DFT results

crystal  space group  system  functional  remark  result
α-Al₂O₃  -  Cl–vacancy complex (Cl_O–V_Al), charge -2, atom: Cl with 3 Al at 2.17 to 2.31 Å and 7 O at 2.69 to 2.78 Å, part of the defect  HSE06 ΔSCF on r²SCAN geometries  such values missed their lab check, which had only other elements  Cl 2p core-level binding energy shift relative to substitutional Cl on the O site in charge state +1 -2.53 eV
2H-WSe₂  P6₃/mmc  Cl–H complex (Cl_Se–Hᵢ), 2H polytype, at the measured lattice, charge 0, atom: Cl with 2 W at 2.54 Å and 2 Se at 2.93 Å, part of the defect  r²SCAN ΔSCF  such values missed their lab check, which had only other elements  Cl 2p core-level binding energy shift relative to substitutional Cl on the Se site in charge state +1 -2.06 eV; initial-state component of the Cl 2p XPS chemical shift, referenced to chlorine substituting for selenium in the +1 charge state -2.02 eV; final-state screening term in ΔE_B(Cl 2p) relative to Cl_Se(q = +1) -0.04 eV
monoclinic ZrO₂  -  Cl–H complex (Cl_O–Hᵢ), charge 0, on the O site with 3 Zr at 2.05 to 2.16 Å, atom: Cl with 5 Zr at 2.44 to 3.19 Å and 9 O at 2.56 to 3.02 Å, part of the defect  r²SCAN ΔSCF  such values missed their lab check, which had only other elements  Cl 2p core-level binding energy shift relative to substitutional Cl on the O site in charge state +1 -0.37 eV; initial-state component of the Cl 2p XPS chemical shift, referenced to chlorine substituting for oxygen in the +1 charge state -0.25 eV; final-state screening term in ΔE_B(Cl 2p) relative to Cl_O(q = +1) -0.12 eV
diamond cubic Si  -  Bi–Cl complex (Bi_Si–Clᵢ), charge 0, atom: Cl with 1 Si at 2.09 Å and 1 Bi at 2.71 Å, part of the defect  PBEsol ΔSCF on r²SCAN geometries  such values missed their lab check, which had only other elements; one k-point can split like atoms by about 0.3 eV  ΔE_B(Cl 2p) relative to Cl_i (q = +1) -1.35 eV
4H-SiC  -  Cl substituting for C, 4H polytype, charge -1, on the C site with 4 Si at 1.88 to 1.90 Å, atom: Cl with 4 Si at 2.19 to 2.65 Å, part of the defect  HSE06 ΔSCF on r²SCAN geometries  such values missed their lab check, which had only other elements  Cl 2p core-level binding energy shift relative to substitutional Cl on the C site in charge state +3 -2.46 eV